DFT results

| Formula | Case | Method | Remark | Result |
|---|---|---|---|---|
| clean TiN(100) | Mo(C6H6)2 adsorbed on a full inhibitor layer of butanethiol (bound by BuSH → C4H9S* + ½ H2; 5.6 per nm²), less one molecule per cell,, supercell area of 1.78 nm² | transition-state theory on optB88-vdW//r2SCAN+rVV10 | not checked against measurements; a structure isn't fully relaxed; the reference layer relaxed to a lower form; with estimated vibrations | Arrhenius E_a for molecular desorption at 250 °C 0.67 eV; log10 k_des (k_des in s⁻¹) for desorption of the intact molecule at 150 °C 8.5; log10 k_des (k_des in s⁻¹) for desorption of the intact molecule at 250 °C 10.0; log10 k_des (k_des in s⁻¹) for desorption of the intact molecule at 350 °C 11.0 |
| amorphous SiO2 with 4.1 OH per 100 Å² of surface | bis(acetylacetonato)dicarbonylruthenium adsorbed on a full inhibitor layer of (dimethylamino)trimethylsilane (bound by SiMe3(NMe2) + H* → SiC3H9* + C2H7N; 2.8 per nm²), less one molecule per cell,, supercell area of 1.45 nm² | transition-state theory on HSE06-D3(BJ)//r2SCAN+rVV10 | not checked against measurements; crowded by its periodic images; one patch of a glass that a learned potential made; the slab has a lower form; with estimated vibrations | Arrhenius E_a for molecular desorption at 250 °C 0.66 eV; log10 k_des (k_des in s⁻¹) for desorption of the intact molecule at 150 °C 10.8; log10 k_des (k_des in s⁻¹) for desorption of the intact molecule at 250 °C 12.3 |